Computed values

Within hybrid DFT (HSE06), wurtzite AlN with B on 8.33% of the cation sites (stress-free, one quasi-random Al44B4N48 cell) (remark: the same calculation in r2SCAN+rVV10 missed its lab check) is found to have a thickness-mode electromechanical coupling coefficient kt² of 5.9 %.
wurtzite GaN co-doped with Zn (8.33% of cation sites) and Ti (8.33% of cation sites) ((0001) film, equibiaxial strain -2%, one SQS realization, cell contents Ga40Zn4Ti4N48) was studied in DFT (LDA) (remark: not checked against measurements), where its thickness-mode electromechanical coupling coefficient kt² equals 0.9 %.
Within DFT-PBEsol, wz-GaN with a cation-site Sc concentration of 8.33% ((0001) film, equibiaxial strain +3%, one SQS realization, cell contents Ga44Sc4N48) (remark: not checked against measurements) is found to have a thickness-mode electromechanical coupling coefficient kt² of 6.6 %.
wurtzite Al0.75Sc0.25N co-doped with Zn (4.17% of cation sites) and Si (4.17% of cation sites) (cell and ions relaxed to zero stress, single Al32Sc12Si2Zn2N48 SQS cell) was studied in DFT (r2SCAN) (remark: the same calculation in r2SCAN+rVV10 missed its lab check), where its thickness-mode electromechanical coupling coefficient kt² equals 14.1 %.
Within r2SCAN+rVV10, wurtzite GaN with Mg on 4.17% of the cation sites and Sn on 4.17% of the cation sites (stress-free, one quasi-random Ga44Mg2Sn2N48 cell) (remark: not checked against measurements) is found to have a thickness-mode electromechanical coupling coefficient kt² of 2.0 %.
wz-GaN with a cation-site Sc concentration of 25% ((0001) film, equibiaxial strain -3%, one SQS realization, cell contents Ga36Sc12N48) was studied in DFT (r2SCAN) (remark: not checked against measurements), where its thickness-mode electromechanical coupling coefficient kt² equals 1.2 %.
wz-Al0.67Sc0.33N with a cation-site La concentration of 8.33% ((0001) film, equibiaxial strain -3%, one SQS realization, cell contents Al28Sc16La4N48) was studied in r2SCAN+rVV10 (remark: this method missed its lab check), where its thickness-mode electromechanical coupling coefficient kt² equals 8.5 %.
Within r2SCAN+rVV10, wz-GaN with a cation-site Gd concentration of 33.3% ((0001) film, equibiaxial strain 0%, one SQS realization, cell contents Ga32Gd16N48) (remark: not checked against measurements) is found to have a thickness-mode electromechanical coupling coefficient kt² of 7.8 %.
wurtzite Al0.67Sc0.33N with Y on 8.33% of the cation sites ((0001) film at 0% biaxial strain, one quasi-random Al28Sc16Y4N48 cell) was studied in DFT-PBEsol (remark: the same calculation in r2SCAN+rVV10 missed its lab check), where its thickness-mode electromechanical coupling coefficient kt² equals 25.4 %.
Within hybrid DFT (HSE06), GaN (wurtzite, compensated vacancies, cation sites 2.08% vacant, N sites 2.08% vacant) (Ga47N47 supercell, zero stress) (remark: not checked against measurements) is found to have a thickness-mode electromechanical coupling coefficient kt² of 1.7 %.
Within hybrid DFT (HSE06), silicon-doped wurtzite Al0.67Sc0.33N (18.8% of the cation sites) with 6.25% compensating cation vacancies (cell and ions relaxed to zero stress, single Al20Sc16Si9N48 SQS cell) (remark: the same calculation in r2SCAN+rVV10 missed its lab check) is found to have a thickness-mode electromechanical coupling coefficient kt² of 21.4 %.
Within DFT (LDA), wurtzite GaN co-doped with Mg (4.17% of cation sites) and Ge (4.17% of cation sites) (cell and ions relaxed to zero stress, single Ga44Mg2Ge2N48 SQS cell) (remark: not checked against measurements) is found to have a thickness-mode electromechanical coupling coefficient kt² of 1.8 %.